Computed values

With r2SCAN+rVV10, we obtain for a bilayer of ZrSSe (S-Zr-Se from the bottom) on ZrSSe (Se-Zr-S from the bottom) with its upper layer shifted 5/12 of the cell's long diagonal from AcB BaC stacking (sites lettered from the bottom, anions in capitals, AcB CbA is at 1/3) (remark: not checked against measurements) an energy relative to AcB CbA stacking of 3.49 meV per unit cell and an interlayer spacing between the facing atomic planes of 3.153 Å. With r2SCAN+rVV10 on rev-vdW-DF2 geometries, we obtain for an ordered monolayer of C6H6O (R-OH → RO* + ½ H2, R = phenyl) on (111) face of bare rhodium (2-molecule cell, 4.02 molecules/nm²) (remark: not checked against measurements) a work function of the uncoated surface of 5.24 eV. With r2SCAN molecular dynamics, we obtain for the recoil ejection of ZnCl from the surface of amorphous InGaZnO₄ slab, bare before 6.0 HCl per nm² were added (single trajectory, 4.814 eV kick to the whole ZnCl group along the outward normal (1 Zn-O and 2 Zn-Cl surface bonds, Zn 1.76 Å below the topmost atom), 1.16 nm² surface cell at 0 K) (remark: may be off, as the trajectory didn't conserve energy well; a learned potential made the glass) a gain in potential energy (at 181.3 fs) of 2.53 eV and a gain in potential energy (at 245.8 fs) of 2.53 eV. With ωB97M-V//r2SCAN+rVV10, we obtain for the ligand transfer F* + AlCl(CH3)2 → Cl* + AlF(CH3)2, which hands Cl to a top La atom (originally bonded to 9 F; already with 2 Cl in place of as many F) on LaF₃(0001) (1.33 nm² supercell) (remark: r2SCAN+rVV10 missed its lab check on barriers; a higher saddle may lie on the way; a lower path may exist; a more strongly bound state lies off this path; the saddle may be that of another motion) an overall barrier (largest rise from any state to a later one, desorption included) of 1.96 eV. Calculations on a neutral Te atom on As's site in GaAs(110) surface without adsorbates (1.35 nm² supercell) with r2SCAN+rVV10 yield a mean length of the Te atom's bonds to the host (in the top atomic layer) of 2.67 Å, a mean length of the Te atom's bonds to the host (in the second atomic layer) of 2.69 Å, a mean length of the Te atom's bonds to the host (in the third atomic layer) of 2.69 Å, a mean length of the Te atom's bonds to the host (in the fourth atomic layer) of 2.68 Å and a mean length of the Te atom's bonds to the host (in the sixth atomic layer) of 2.67 Å. With harmonic transition-state theory on rev-vdW-DF2, we obtain for the reaction Ru(EtCp)2* + O* → Ru(EtCp)* + cyclo[C(CH2CH3)CHCH(O)CHCH]* on Ru(10-11) (remark: this method missed its lab check on barriers; only an estimate, as no saddle converged) a log10 of the forward rate constant in s⁻¹ (200 °C, per site at unit coverages) of -5.0, a log10 of the forward rate constant in s⁻¹ (300 °C, per site at unit coverages) of -1.7, a log10 of the forward rate constant in s⁻¹ (400 °C, per site at unit coverages) of 0.6 and a log10 of the backward rate constant in s⁻¹ (300 °C, per site at unit coverages) of -16.6. With r2SCAN meta-GGA, we obtain for an In atom (bonded to 4 O; to 6 O without the defect; 2.72 Å from the defect) at an O vacancy (charge +2; the missing O was bonded to 4 In; nearest metals In at 2.3 Å, In at 2.5 Å, In at 2.7 Å, In at 2.8 Å and Zn at 3.1 Å) in amorphous InZnO_x (In/Zn = 1/1) (remark: not checked against measurements; a learned potential made the glass; includes a lasting rearrangement of the glass; without the cell's charged background, about 0.2 eV higher per unit of positive charge; with the core hole its sign may differ) an initial-state In 1s binding-energy shift (relative to its element's mean in the defect-free film) of 0.59 eV and an initial-state In 1s binding-energy shift (relative to the same atom without the defect) of 0.46 eV. Calculations on Si-site Hf complexed with a Cu interstitial in alpha-quartz silica (charge +2, spin 1/2, about C1 symmetry, nucleus: O with 1 Si at 1.65 Å, 1 Hf at 2.00 Å and 1 Cu at 2.08 Å, 2.08 Å from the atom with the most spin) with r2SCAN on HSE06 geometries yield a quadrupole coupling eQVzz/h of ¹⁷O of 3.58 MHz and a net spin on the atom (in its Voronoi cell) of 0.069 electrons. With DFT-LDA, we obtain for parallel-stacked CdI₂-type ZnBr₂-on-PtSe₂ bilayer, AbC AbC (bottom-up stacking notation, uppercase anions, strained into a commensurate 1×1 cell) (remark: not checked against measurements) an interlayer spacing between the facing atomic planes of 2.999 Å, an electrostatic potential step (vacuum above minus below) of 289.2 mV, an interlayer shear mode of rigid layers of 15.6 cm-1 and an interlayer breathing mode of rigid layers of 25.4 cm-1. With GGA-PBEsol, we obtain for B diffusion along the coincidence interface of Ru(0001) with Si-terminated 3C-SiC(111) (4:3 coincidence cell, rotation angle 30°, SiC strained by 1.4% and 1.4%) (remark: the same calculation in r2SCAN missed its lab check; an idealized interface) a migration barrier of the interstitial B (along [2-1-10]) of 2.31 eV and a migration barrier of the interstitial B (along [01-10]) of 2.31 eV. With r2SCAN meta-GGA, we obtain for an extra Rh atom in amorphous Y2Si2O7 (charge -1, mean over cells' lowest sites) (remark: this method missed its lab check; a learned potential made the glass) a distance from Rh to its nearest atom of 2.05 Å. With r2SCAN+rVV10, we obtain for the reaction GeH4(g) → GeH3* + H* (dissociative adsorption; GeH3 goes to the In atom and H to the N atom) at two bonded surface atoms (bare In and bare N) on InN(101̄0) surface without adsorbates (1.61 nm² supercell) (remark: the saddle may be that of another motion) a zero-point correction to the activation barrier (from an intermediate) of -0.02 eV and a zero-point correction to the transition-state energy (relative to the separated reactants) of -0.05 eV. With PBEsol on HSE06 geometries, we obtain for Al-site Si complexed with Al-site Ti in 2H-aluminum nitride (charge +1, spin 1/2, about C1 symmetry, nucleus: Ti with 4 N at 1.95 to 2.06 Å, part of the defect and with the most spin) a net spin on the atom (in its Voronoi cell) of 0.793 electrons. With HSE06 (relaxed in HSE06), we obtain for F on O's site in amorphous In-Zn oxide (In:Zn = 1:3) (at an O site originally bonded to Zn at 1.95 Å, Zn at 2.00 Å, Zn at 2.03 Å, In at 2.05 Å) (remark: a learned potential made the glass; not checked against measurements; one site in one model; includes a lasting rearrangement of the glass) a reaction energy of filling the O vacancy (negative if favourable) (from ½F2, charge 0 when empty and +1 when filled, Fermi level at the conduction band minimum) of -4.23 eV and a reaction energy of filling the O vacancy (negative if favourable) (from ½F2, charge +2 when empty and +1 when filled, Fermi level at the conduction band minimum) of -4.72 eV. Calculations on As-site Ge in zinc-blende aluminum arsenide (defect charge +1, spin moment 2 μB, concentration 1·10²⁰ cm⁻³, neglecting scattering by free electrons and holes) with PBEsol (partly with r2SCAN force constants) + T-matrix and Boltzmann transport (remark: the same calculation in r2SCAN missed its lab check on dopants that give free carriers; the defect's scattering is probably a little low; leaves out scattering by the defect's spin or reorientation; rough, as its electronic state depends on the k-points; sensitive to a small gap between the defect's levels) yield a lattice thermal conductivity at 300 K (free paths limited by boundaries to 20 nm) of 5.99 W/(m K), a lattice thermal conductivity at 300 K (free paths limited by boundaries to 100 nm) of 12.0 W/(m K) and a lattice thermal conductivity at 300 K (free paths limited by boundaries to 1000 nm) of 21.9 W/(m K). Calculations on vanadium diffusion by exchange with a vacancy in intermetallic Ru₂Al₃ (I4/mmm) (on the Al sublattice, in a pair with one Al vacancy) with r2SCAN meta-GGA (remark: this method missed its lab check) yield an activation energy of diffusion at a fixed vacancy concentration of 1.04 eV. Calculations on ClF₃ on an initially clean (101̄0) surface of GaN (coverage 1.01 per nm², reacted: split into Cl (on N) and 3 × F (on Ga), 3 Cl-F bonds opened) with r2SCAN+rVV10 (remark: not checked against measurements) yield a reactive adsorption energy from the gas (negative if exothermic) of -8.50 eV. With r2SCAN on HSE06 geometries, we obtain for Al-site La complexed with Al-site Y in alpha-aluminum oxide (R3̄c) (charge +2, spin 1, about C1 symmetry, nucleus: O with 3 Al at 1.87 to 2.01 Å and 1 O at 2.11 Å, with the most spin) a quadrupole coupling eQVzz/h of ¹⁷O of -8.10 MHz and a net spin on the atom (in its Voronoi cell) of 0.515 electrons. With r2SCAN meta-GGA, we obtain for an Ir interstitial in tantalum aluminum carbide (Ta₂AlC) (P6₃/mmc) (remark: not checked against measurements) a solution energy (against bulk Ir) of 0.42 eV. Calculations on the reaction Cu(hfac)(cod)* → Cu(hfac)* + cod* on Al-terminated θ-CuAl2(001) precovered with 1.6 hfac per nm² (1.83 nm² cell, cod: 1,5-cyclooctadiene, hfac: hexafluoroacetylacetonate) with harmonic transition-state theory on optB88-vdW//rev-vdW-DF2 (remark: the same calculation in rev-vdW-DF2 missed its lab check on clean surfaces' barriers; the surface itself rearranges; the layer rearranges into a higher form than its reference, and a lower one may exist; an adsorbed state may be short-lived; it may split as it lands; the barrier may be far too high, as the path may not begin at the reactant's lowest pose; may be too fast, as any rise to the separated fragments isn't counted; further bonds break past the saddle) yield a log10 of the forward rate constant in s⁻¹ (200 °C) of 0.4, a log10 of the forward rate constant in s⁻¹ (300 °C) of 2.7 and a log10 of the forward rate constant in s⁻¹ (400 °C) of 4.4. Calculations on La diffusion by exchange with a vacancy in titanium diboride (P6/mmm) (on the Ti sublattice, in a pair with one Ti vacancy) with RPBE on r2SCAN geometries (remark: the same calculation in r2SCAN missed its lab check; may not be converged with the cell's size) yield an activation energy of diffusion at a fixed vacancy concentration of 5.21 eV. Calculations on an O atom (bonded to 2 In and 2 Zn; 3.45 Å from the defect) at an O vacancy holding one H (charge +1; as H on metal; the missing O was bonded to 2 In and 1 Zn; nearest metals Zn at 1.8 Å, In at 2.1 Å, In at 2.6 Å, In at 3.7 Å and Zn at 3.8 Å) in amorphous InZnO_x (In/Zn = 2/1) with r2SCAN meta-GGA (remark: not checked against measurements; a learned potential made the glass; includes a lasting rearrangement of the glass; without the cell's charged background, about 0.2 eV higher per unit of positive charge; with the core hole its sign may differ) yield an initial-state O 1s binding-energy shift (relative to its element's mean in the defect-free film) of 0.01 eV and an initial-state O 1s binding-energy shift (relative to the same atom without the defect) of 0.08 eV. Calculations on an O vacancy near the SiO₂/polar-Al₀.₂₅Ga₀.₇₅N interfaces (5.8 Å into amorphous SiO₂ from interface 2 (N face, (0001̄), of Al₀.₂₅Ga₀.₇₅N), site bonded to 2 Si) with HISS (remark: one site in one model; shallow levels aren't counted; a nearby site is lower; a lower state of another sort isn't counted) yield a stable charge with the Fermi level at the VBM of Al0.25Ga0.75N of 2 e and a stable charge with the Fermi level at the CBM of Al0.25Ga0.75N of 0.00 e. Calculations on the H₂PO₄⁻-induced splitting of the Si–N bond of the water-solvated silicon nitride cluster Si(NH₂)F₂-NHSiH₃ (extra explicit waters: 3, etchant: 1 M, mechanism: associative) with ωB97M-V/SMD//B3LYP-D4 (remark: this method missed its lab check) yield a Gibbs energy of the third intermediate relative to the separated reactants (adduct, 25 °C) of -15.6 kJ/mol, a Gibbs energy of the fourth transition state relative to the separated reactants (2 H transfers, 25 °C) of -15.1 kJ/mol, a Gibbs energy of the fourth intermediate relative to the separated reactants (adduct, 25 °C) of -58.7 kJ/mol, a Gibbs energy of the fifth transition state relative to the separated reactants (Si-N breaks, 25 °C) of -28.9 kJ/mol and a Gibbs energy of the product complex relative to the separated reactants (25 °C) of -56.1 kJ/mol.